Pd12ZrLa3 in P4/mmm was studied in r2SCAN, where its B_0 equals 130 GPa.